compound, system, functional, remark, "integral formation energy per adsorbate at 14.4 nm⁻², NH3(g)/H2(g) references [eV]", "integral formation energy per adsorbate at 16.4 nm⁻², NH3(g)/H2(g) references [eV]", "integral formation energy per adsorbate at 18.5 nm⁻², NH3(g)/H2(g) references [eV]"
layer of adsorbed NH on Si-terminated TiSi(210) (lattice parameters b < c < a), slab cell with a surface area of 0.97 nm², optB88-vdW//rev-vdW-DF2, not checked against measurements; the surface itself rearranges, -0.44, -0.35, -0.14